DFT results

Crystal	Space group	Theory	Remark	Excess enthalpy over a mechanical mixture of P-3m1 SiS2 and P-3m1 ZrS2 [meV atom⁻¹]
ZrSiS4	P2/m	LDA	doubtful: it includes the strain energy of another functional's geometry	133.5